Computed values

Calculations on Rh on In's site in ZnInGaO4 (R3m) (ordered model, neutral, 1e20 defects/cm³, averaged over directions) with PBEsol (partly with r2SCAN force constants) + T-matrix and Boltzmann transport (remark: the same calculation in r2SCAN missed its lab check; the real, disordered material conducts heat much less well; probably a little high, from the phonon mesh) yield a suppression of the phonon thermal conductivity at 300 K of 5.3 % and a thermal resistivity increment ΔW (300 K) of 2.5 m K/kW. With r2SCAN + T-matrix and Boltzmann transport, we obtain for Cr on the Al site (CrAl) in wurtzite AlN (P6₃mc, #186) (defect conc. 1E20/cm³, zero charge, 3 unpaired e⁻, directional avg.) (remark: this method missed its lab check; leaves out scattering by the defect's spin or reorientation) a suppression of the phonon thermal conductivity at 300 K of 58 % and a thermal resistivity increment ΔW (300 K) of 4.0 m K/kW.